First-principles data

β-NaBH4 (P42/nmc)
functional: optB86b-vdW
bulk modulus K: 22 GPa
lab value: bulk modulus 22.2 GPa (tetragonal)